{"compound": "gaseous MoCp2Cl2", "system": "name: dichlorobis(cyclopentadienyl)molybdenum", "method": "ωB97M-V//ωB97X-D3(BJ)", "weight of Mo-centered 4d orbitals in the fragmented anion's excess-electron orbital [%]": 80, "weight of C-centered 2p orbitals in the fragmented anion's excess-electron orbital [%]": 14, "RMS radius of the excess-electron orbital in the fragmented anion [Å]": 1.5}